Simulation summary

Formula & Space group & System & Method & Remark & Result & measured \\
\hline
C2HgN2Se2 & P21/c & - & r²SCAN+D3(BJ) & - & computed smallest direct gap 2.577 eV & - \\
CoFe₄Ni₃ & C2, #5 & - & PET-OMat-S (machine-learned potential) & - & volume 11.2 Å³/atom & - \\
B1 indium mononitride & - & - & CHGNet 0.3.0 (machine-learned potential) & - & shear modulus (Hill average) 34.49 GPa; Young's modulus (Hill average) 92.70 GPa; elastic constant C11 133.4 GPa; elastic constant C12 81.83 GPa; elastic constant C44 41.88 GPa; Poisson's ratio (Hill average) 0.344 & - \\
HfTiSnS6 & P3m1 & - & rev-vdW-DF2 & - & volume 21.3 Å³/atom & - \\
AuCuIn & Imma, #74 & - & PET-OMat-S (machine-learned potential) & - & shear modulus (Hill average) 27.43 GPa; Young's modulus (Hill average) 73.91 GPa; Poisson's ratio (Hill average) 0.347; longitudinal speed of sound in a polycrystal 3.332 km/s; transverse speed of sound in a polycrystal 1.613 km/s; elastic Debye temperature 199.8 K & - \\
AsLuO₃ & R3m, #160 & - & LDA & - & shear modulus (Hill average) 25.60 GPa; Young's modulus (Hill average) 69.84 GPa; elastic constant C11 173.8 GPa; elastic constant C12 113.5 GPa; elastic constant C13 59.47 GPa & - \\
CrRuIrGa & R3m & -2% uniaxial strain along [1-100] & HSEsol & doubtful: the result may have an error that comes from the set-up or the analysis & largest spin moment on one atom 2.611 μB & - \\
CuGa4MnSe8 & R3m & +1.5% biaxial strain in the (0001) plane & PBEsol & - & lattice constant a 7.588 Å; lattice constant c 18.01 Å; density 5.710 g/cm³; mean distance to the nearest neighbour 2.462 Å; shortest distance from Se to its first shell of neighbours 2.383 Å; longest distance from Se to its first shell of neighbours 2.656 Å & - \\
URh2Ge2 & I4/mmm & +1.6% uniaxial strain along [100] & MACE-MPA-0 (machine-learned potential) & - & volume 17.8 Å³/atom & - \\
Mn₃P & I-4, #82 & ε_[001] = +0.8%, uniaxial & HSE06 & - & net moment 2.26 μB/atom & - \\
ZrAgSn & P-62m & - & r2SCAN & - & bulk modulus 106 GPa & - \\
Br₆RbV & F-43m, #216 & ε_[001] = +4.5%, uniaxial & r2SCAN & - & computed smallest direct gap 0.377 eV & - \\
anatase-type tin(IV) oxide & - & - & SevenNet-l3i5 (machine-learned potential) & - & energy of formation -1.58 eV/atom & SnO2 (tetragonal, P42/mnm): formation enthalpy = -580.7 kJ/mol, or -2.006 eV/atom (298 K) \\
CrCu₂NZn & P4/mmm, #123 & under biaxial strain of -1.5% in the (001) plane & r2SCAN & doubtful & volume 11.7 Å³/atom & - \\
HfO₃Zn & R3c, #161 & - & HSE06 & - & lowest optical phonon at the zone centre (negative if imaginary) 83.38 cm⁻¹ & - \\
Al₄CuLa₂Pt & Amm2, #38 & - & HSE06 & - & energy of formation -0.78 eV/atom & - \\
FeNi₃S₄ & P-43m, #215 & - & PBEsol & - & energy of formation -0.50 eV/atom & - \\
CoNiTi₆ & P-6m2, #187 & - & LDA & - & computed band gap 0.00 eV & - \\
Ti2Sn3 & Fdd2 & - & PBEsol & - & density of states within about 0.2 eV of the Fermi level 0.809 states/eV per atom & - \\
HgMgSeTe & R3m, #160 & - & PET-OMat-S (machine-learned potential) & - & elastic constant C44 10.61 GPa; Poisson's ratio (Hill average) 0.350; longitudinal speed of sound in a polycrystal 3.109 km/s; transverse speed of sound in a polycrystal 1.493 km/s; elastic Debye temperature 156.7 K & - \\
InPd₆Te & P4/mmm, #123 & - & r²SCAN+SOC & - & volume 16.3 Å³/atom & - \\
Br₂Li₄O & I4/mmm, #139 & (110) plane strained biaxially by +2%, remaining dimensions unchanged & PBEsol & - & mean electron mass 0.41 m_e & - \\
AsB₄P₃ & Amm2, #38 & - & HSE06 & - & computed band gap 1.84 eV & - \\
AsPb & C2/m, #12 & ε_[001] = -3%, uniaxial & rev-vdW-DF2 & - & computed band gap 0.00 eV & - \\
CuMg₅Ni₂O₈ & P4/mmm, #123 & - & AM05 & - & density of states within about 0.4 eV of the Fermi level 0.309 states/eV per atom; spin polarisation near the Fermi level -4.08 %; largest spin moment on one atom 1.245 μB & - \\
AlO₃Ru & Pm-3m, #221 & - & PBEsol & doubtful & density of states within about 0.2 eV of the Fermi level 0.718 states/eV per atom & - \\
AlCaGaPd₅ & I4mm, #107 & - & PBEsol & - & density of states within about 0.2 eV of the Fermi level 0.364 states/eV per atom & - \\
Mg7Bi2 & P-31m & - & PET-MAD-S 1.6 (machine-learned potential) & - & elastic constant C44 16.28 GPa; Poisson's ratio (Hill average) 0.334; longitudinal speed of sound in a polycrystal 3.833 km/s; transverse speed of sound in a polycrystal 1.912 km/s; elastic Debye temperature 220.2 K & - \\
Co₂ErZr & Fm-3m, #225 & under biaxial strain of +3% in the (110) plane & r2SCAN & doubtful: the run may have ended in a false, metastable or unconverged electronic or spin state & net moment 1.08 μB/atom & - \\
Cu₈Li & I4/mmm, #139 & - & SevenNet-l3i5 (machine-learned potential) & - & elastic constant C44 62.58 GPa; Poisson's ratio (Hill average) 0.360; longitudinal speed of sound in a polycrystal 4.847 km/s; transverse speed of sound in a polycrystal 2.268 km/s; elastic Debye temperature 333.4 K & - \\
ordered NbW₀.₅Mo₀.₅ & Fm-3m, #225 & - & r2SCAN & - & density of states within about 0.2 eV of the Fermi level 0.577 states/eV per atom; mean Fermi velocity 8.141 10⁵ m/s & - \\
K2TiFCl4 & P4/mmm & - & LDA & - & density of states within about 0.2 eV of the Fermi level 0.615 states/eV per atom; spin polarisation near the Fermi level 99.99 %; largest spin moment on one atom 0.665 μB & - \\